Calculated properties

Task: estimate the r2SCAN result for CdPbP<sub>8</sub> (space group #129).
Answer: ΔH<sub>f</sub> -0.09 eV/atom

Q: What does r2SCANh give for CuBeO<sub>2</sub> (space group #131)?
A: The ΔH<sub>f</sub> is -1.88 eV/atom.

Q: What does r2SCAN give for AgRhO<sub>2</sub> (space group #194)?
A: The ΔH<sub>f</sub> is -0.73 eV/atom.

Q: What does r2SCAN give for hexagonal ε-NbN?
A: The ΔH<sub>f</sub> is -1.16 eV/atom.
In experiments on NbN (phase not stated), the formation enthalpy is -59 kcal/mol (298 K).

Task: estimate the r2SCAN result for CsRb<sub>5</sub>BaSi<sub>8</sub>O<sub>20</sub> (space group #1).
Answer: ΔH<sub>f</sub> -2.79 eV/atom

Q: What does r2SCAN+rVV10 give for HgTe<sub>4</sub> (space group #152)?
A: The ΔH<sub>f</sub> is -0.06 eV/atom.

Q: What does r2SCAN+rVV10 give for Cu2HgSnTe2Se2 (space group C2)?
A: The ΔH<sub>f</sub> is -0.23 eV/atom.

Task: estimate the r2SCAN result for NiPtS<sub>2</sub> (space group #84).
Answer: ΔH<sub>f</sub> -0.47 eV/atom

Q: What does r2SCAN give for SrZrN<sub>2</sub> (space group #166)?
A: The ΔH<sub>f</sub> is -1.56 eV/atom.

Task: estimate the r2SCAN+rVV10 result for BeSiS<sub>3</sub> (space group #20).
Answer: ΔH<sub>f</sub> -0.91 eV/atom

Task: estimate the r2SCAN result for Ti<sub>4</sub>N<sub>3</sub> (space group #139).
Answer: ΔH<sub>f</sub> -1.74 eV/atom

Q: What does r2SCAN give for Sc<sub>8</sub>O<sub>7</sub>N (space group #47)?
A: The ΔH<sub>f</sub> is -3.03 eV/atom.

Q: What does r2SCAN give for Ti<sub>3</sub>N<sub>5</sub> (space group #129)?
A: The ΔH<sub>f</sub> is -1.36 eV/atom.

Task: estimate the r2SCAN result for Zr<sub>7</sub>N<sub>6</sub>H<sub>2</sub> (space group #166).
Answer: ΔH<sub>f</sub> -1.68 eV/atom

Q: What does r2SCAN+U give for NaPb<sub>2</sub>Zn<sub>2</sub>V<sub>3</sub>O<sub>12</sub> (space group #142)?
A: The ΔH<sub>f</sub> is -2.10 eV/atom.

Task: estimate the r2SCAN result for RuVO<sub>4</sub> (space group #13).
Answer: ΔH<sub>f</sub> -1.56 eV/atom

Q: What does r2SCAN+U give for LiMoO<sub>2</sub> (space group #141)?
A: The ΔH<sub>f</sub> is -2.06 eV/atom.

Q: What does PBEsol give for LaSb<sub>9</sub>As (space group #129)?
A: The ΔH<sub>f</sub> is -0.23 eV/atom.

Task: estimate the HSE06 result for ZrWMo2O8 (space group Cmc21).
Answer: ΔH<sub>f</sub> -2.25 eV/atom

Task: estimate the r2SCAN result for TiVO<sub>3</sub> (space group #148).
Answer: ΔH<sub>f</sub> -2.99 eV/atom

Task: estimate the r2SCAN+rVV10 result for Ga<sub>8</sub>Bi<sub>3</sub>Sb<sub>5</sub> (space group #6).
Answer: ΔH<sub>f</sub> -0.11 eV/atom

Task: estimate the r2SCAN result for HfNb<sub>3</sub>C<sub>4</sub> (space group #164).
Answer: ΔH<sub>f</sub> -0.72 eV/atom

Task: estimate the r2SCAN result for B19 WIr (space group #51).
Answer: ΔH<sub>f</sub> -0.30 eV/atom

Task: estimate the r2SCAN+rVV10 result for CaMgPdSn (space group #216).
Answer: ΔH<sub>f</sub> -0.52 eV/atom

Q: What does PBEsol give for NdCrB<sub>4</sub> (space group #55)?
A: The ΔH<sub>f</sub> is -0.57 eV/atom.

Q: What does r2SCAN+rVV10 give for Rb2HgSiTe4 (space group C2)?
A: The ΔH<sub>f</sub> is -0.62 eV/atom.

Task: estimate the r2SCAN result for NaMnTe<sub>2</sub> (space group #166).
Answer: ΔH<sub>f</sub> -0.72 eV/atom

Q: What does r2SCAN+rVV10 give for CsPbF<sub>3</sub> (space group #46)?
A: The ΔH<sub>f</sub> is -2.71 eV/atom.

Task: estimate the r2SCAN result for MnCo<sub>2</sub>B<sub>4</sub> (space group #71).
Answer: ΔH<sub>f</sub> -0.28 eV/atom

Task: estimate the r2SCAN result for Ni<sub>3</sub>PdSi<sub>4</sub> (space group #6).
Answer: ΔH<sub>f</sub> -0.46 eV/atom

Task: estimate the r2SCAN result for ordered Mg<sub>0.5</sub>Zn<sub>0.5</sub>S (space group #115).
Answer: ΔH<sub>f</sub> -1.30 eV/atom

Task: estimate the r2SCAN+rVV10 result for Ba<sub>3</sub>ZnTe<sub>2</sub>S<sub>3</sub> (space group #176).
Answer: ΔH<sub>f</sub> -1.74 eV/atom